Computed values

[the Bethe-Salpeter equation (on r2SCAN's bands, from HSE06's gap)] sapphire (Al2O3), gap: HSE06: excitation energy of the lowest bright exciton (using the HSE06 band gap) = 7.59 eV
[the Bethe-Salpeter equation (on r2SCAN's bands, from HSE06's gap)] Li3VO4 (space group Pmn21), gap: HSE06: excitation energy of the lowest bright exciton (using the HSE06 band gap) = 3.31 eV
[the Bethe-Salpeter equation (on r2SCAN's bands, from HSE06's gap)] CsCuO (space group Cmcm), gap: HSE06: excitation energy of the lowest bright exciton (using the HSE06 band gap) = 1.67 eV
[the Bethe-Salpeter equation (on r2SCAN's bands, from HSE06's gap)] Y2Si2O7 (space group P21/m), gap: HSE06: excitation energy of the lowest bright exciton (using the HSE06 band gap) = 6.48 eV
[the Bethe-Salpeter equation (on r2SCAN's bands, from HSE06's gap)] CsClF4 (space group Immm), gap: HSE06: excitation energy of the lowest bright exciton (using the HSE06 band gap) = 3.61 eV
[the Bethe-Salpeter equation (on r2SCAN's bands, from HSE06's gap)] mimetite (Pb5(AsO4)3Cl), gap: HSE06: excitation energy of the lowest bright exciton (using the HSE06 band gap) = 4.22 eV
[the Bethe-Salpeter equation (on r2SCAN's bands, from HSE06's gap)] Rb2SnO2F2 (space group I4/mmm), gap: HSE06: excitation energy of the lowest bright exciton (using the HSE06 band gap) = 2.99 eV
[the Bethe-Salpeter equation (on r2SCAN's bands, from HSE06's gap)] Li2MoO4 (space group I-42d), gap: HSE06: excitation energy of the lowest bright exciton (using the HSE06 band gap) = 3.40 eV
[the Bethe-Salpeter equation (on r2SCAN's bands, from HSE06's gap)] LiAlO2 (space group P63mc), gap: HSE06: excitation energy of the lowest bright exciton (using the HSE06 band gap) = 7.66 eV
[the Bethe-Salpeter equation (on r2SCAN's bands, from HSE06's gap)] K2B2S3O13 (space group P1), gap: HSE06: excitation energy of the lowest bright exciton (using the HSE06 band gap) = 7.11 eV
[the Bethe-Salpeter equation (on r2SCAN's bands, from HSE06's gap)] AcSn2Br7 (space group P21), gap: HSE06: excitation energy of the lowest bright exciton (using the HSE06 band gap) = 3.27 eV
[the Bethe-Salpeter equation (on r2SCAN's bands, from HSE06's gap)] Sr2CoH5 (space group P4/nmm), gap: HSE06: excitation energy of the lowest bright exciton (using the HSE06 band gap) = 1.09 eV
[the Bethe-Salpeter equation (on r2SCAN's bands, from HSE06's gap)] Tl3BaBr5 (space group P212121), gap: HSE06: excitation energy of the lowest bright exciton (using the HSE06 band gap) = 3.70 eV
[the Bethe-Salpeter equation (on r2SCAN's bands, from HSE06's gap)] ordered Cs0.2Li0.8Cl (space group P-4m2), gap: HSE06: excitation energy of the lowest bright exciton (using the HSE06 band gap) = 6.05 eV
[the Bethe-Salpeter equation (on r2SCAN's bands, from HSE06's gap)] S2O7I6Cl4 (space group P1), gap: HSE06: excitation energy of the lowest bright exciton (using the HSE06 band gap) = 1.81 eV
[the Bethe-Salpeter equation (on r2SCAN's bands, from HSE06's gap)] Cs2Tl4SbF9 (space group P1), gap: HSE06: excitation energy of the lowest bright exciton (using the HSE06 band gap) = 3.33 eV